Computed values

wurtzite AlN with 8.33% In and 8.33% La on the cation sublattice (fully relaxed, single Al40In4La4N48 SQS) was studied in DFT (PBEsol), where its longitudinal acoustic velocity along c (open circuit) equals 8.80 km/s.
In-doped wurtzite Al0.75Sc0.25N with In on 2.08% of cation sites (fully relaxed, single Al35Sc12InN48 SQS) was studied in DFT-LDA, where its longitudinal acoustic velocity along c (open circuit) equals 8.99 km/s.
wurtzite AlN with Ca on 16.7% of the cation sites and Hf on 16.7% of the cation sites ((0001) film at 0% biaxial strain, one quasi-random Al32Ca8Hf8N48 cell) was studied in DFT (r2SCAN) (remark: not checked against measurements), where its longitudinal acoustic velocity along c (open circuit) equals 7.26 km/s.
wurtzite GaN with 12.5% Mg and 12.5% Ge on the cation sublattice (fully relaxed, single Ga36Mg6Ge6N48 SQS) was studied in DFT (r2SCAN) (remark: not checked against measurements), where its longitudinal acoustic velocity along c (open circuit) equals 8.00 km/s.
Gd-doped wurtzite AlN with Gd on 8.33% of cation sites (fully relaxed, single Al44Gd4N48 SQS) was studied in DFT (r2SCAN), where its longitudinal acoustic velocity along c (open circuit) equals 9.59 km/s.
Within hybrid DFT (HSE06), In-doped wurtzite Al0.83Sc0.17N with In on 12.5% of cation sites (fully relaxed, single Al34Sc8In6N48 SQS) is found to have a longitudinal acoustic velocity along c (open circuit) of 8.87 km/s.
Within DFT (r2SCAN), La-doped wurtzite GaN with La on 16.7% of cation sites ((0001) layer biaxially strained by +2%, one Ga40La8N48 quasirandom cell, no configurational averaging) (remark: not checked against measurements) is found to have a longitudinal acoustic velocity along c (open circuit) of 6.76 km/s.
Lu-doped wurtzite GaN with Lu on 16.7% of cation sites ((0001) layer biaxially strained by 0%, one Ga40Lu8N48 quasirandom cell, no configurational averaging) was studied in r²SCAN+rVV10 (remark: not checked against measurements), where its longitudinal acoustic velocity along c (open circuit) equals 6.69 km/s.